crystal & symmetry & case & experimental value & theory & remark & result \\
\hline
In5N2PAs2 & R3m, no. 160 & (0001) biaxial strain, ε = +1.6% & - & EV93 & - & average DOS within approximately ±0.2 eV of the Fermi level 0.077 states/eV per atom \\
MnFeIrSn & Pmmm, no. 47 & - & - & DFT-PBEsol & - & crystal density 12.16 g/cc; mean nearest-neighbor separation 2.709 Å; lattice parameter a 3.774 Å; length of lattice vector b 3.888 Å; c-axis length 3.926 Å; average Fe-site bond length (12 nearest neighbors) 2.732 Å \\
Mg4Bi2AsPO12 & Amm2, no. 38 & at 6 GPa & - & M06-SX & - & computed band gap 5.46 eV \\
IrSnSe4 & P-1, no. 2 & - & - & HSE06+D3(BJ) & - & average DOS within approximately ±0.4 eV of the Fermi level 0.412 states/eV per atom \\
A15 Cr3Ge & - & (001) biaxial strain, ε = -1% & - & DFT-PBEsol & without LO-TO splitting & top zone-centre optical mode 344 cm^-1 \\
NbVW2 & F-43m & - & - & HSEsol & - & computed band gap 0.00 eV \\
Rb2AgCl7 & I4/mmm & - & - & DFT-PBEsol & - & highest phonon frequency at q = 0 for the cell used in the calculation 355.4 cm^-1 \\
InAlO3 & R32, no. 155 & - & - & DFT-PBEsol & - & elastic stiffness c33 294.8 GPa; elastic stiffness c44 82.25 GPa; ν (Hill average) 0.306; longitudinal acoustic velocity (polycrystalline average) 7.330 km s⁻¹; polycrystalline transverse sound velocity 3.876 km s⁻¹; Debye temperature (elastic) 587.7 K \\
Ca2MgS3 & P-3m1, no. 164 & - & - & DFT-r2SCAN & - & electron band mass 0.45 m_0 \\
Ba2FeCd & R3m, no. 160 & - & - & MACE-MPA-0 (machine-learned potential) & - & ΔEf 0.24 eV/atom \\
V2CGa & P63/mmc & - & - & DFT-r2SCAN & - & average volume per atom 11.8 A^3/atom \\
CuMg3Zn2 & Amm2, no. 38 & - & - & SOGGA & - & average DOS within approximately ±0.4 eV of the Fermi level 0.313 states/eV per atom \\
Hf4GaPb & I422, no. 97 & - & - & DFT-HSE06 & - & bulk modulus B 121 GPa \\
Sc3Ga & Pm-3m, no. 221 & - & - & DFT (LDA) & without LO-TO splitting & top zone-centre optical mode 269 cm^-1 \\
PdAu2Sn4 & R-3m, no. 166 & +3% [0001] uniaxial strain & - & DFT-PBEsol & without LO-TO splitting & top zone-centre optical mode 166 cm^-1 \\
RbTaF3 & Pm-3m, no. 221 & (001) biaxial strain, ε = -1.5% & - & rMGGAC & - & average DOS within approximately ±0.2 eV of the Fermi level 1.056 states/eV per atom \\
ScInS2 & R-3m, no. 166 & - & - & DFT-HSE06 & - & computed smallest direct gap 2.185 eV; directional harmonic mean hole mass ⟨1/mh*⟩⁻¹ 0.287 m_0 \\
chalcopyrite LiInS2 & I-42d, no. 122 & - & LiInS2 (Pna21): refractive index = 2.1538 (single crystal, at 1600 nm, greatest principal value, as-grown) & DFT-PBEsol & - & lowest optical phonon frequency at Γ (imaginary shown as negative) 82.63 cm^-1; average ε∞ 5.133; directionally averaged long-wavelength refractive index 2.266; refractive index difference ne − no 0.069 \\
SnSe & R-3m, no. 166 & using the GeSe cell parameters & - & r2SCAN+rVV10+SOC & - & average DOS within approximately ±0.2 eV of the Fermi level 0.279 states/eV per atom; mean carrier speed at the Fermi energy 5.827 10⁵ m/s \\
Na6S2Se & I4/mmm, no. 139 & - & - & PBEsol+U & without LO-TO splitting & top zone-centre optical mode 256 cm^-1 \\
Sn2PbSi & I-42d & +2% uniaxial strain along [110] & - & MACE-MPA-0 (machine-learned potential) & - & average volume per atom 32.8 A^3/atom \\
BaRuPb2O6 & R-3, no. 148 & - & - & HISS & - & average DOS within approximately ±0.2 eV of the Fermi level 0.118 states/eV per atom; spin polarization P close to the Fermi level 100 %; highest spin magnetic moment among all atomic sites 1.800 Bohr magnetons \\
LaNi4Si & Cmmm, no. 65 & - & - & DFT-r2SCAN & - & average volume per atom 14.1 A^3/atom \\
ZnScTlSSe3 & P1, no. 1 & - & - & WC & - & electron band mass 0.48 m_0 \\